Crystal, Space group, System, Theory, Remark, Phosphorus–oxygen bond distance in the defect center [Å]
InGaZnO4, P2/m, "P on O's site, Ga and Zn ordered in rows, charge +1, C1 but nearly Cs symmetry", RPBE at r²SCAN's lattice, the structure may be metastable in r2SCAN, 1.722